DFT results

Q: What does LDA on r²SCAN+rVV10 geometries give for a free-standing (-111) film of 6 cation layers cut from monoclinic (P21/c) ZrO2 (bare, doped with 1 Nb for Zr and 1 N for O per 44 Å² cell, dopants in the second cation layer) (remark: the same calculation in r2SCAN+rVV10 missed its lab check)?
A: The E$_{seg}$, energy with the dopant at the segregated site minus that with it at the film center is -0.169 eV per Nb.